First-principles data

Ag3 Cl4 Cs5 (P3̄m1), species: O2 by vdW-DF3-opt2 => energy given off on taking up O2 6.71 eV per molecule, mass that the first step takes up as O2 0.8 %
Li2TeO4 (C2/m) by DFT-r2SCAN => magnetic moment 0.00 μB/atom
Na2Zn(SeO3)2 (R-3) by DFT-HSE06 => calculated least direct gap 5.83 eV
BiInTeSe2 (P63mc), no spin by HSE06+D3 => formation energy -0.47 eV/atom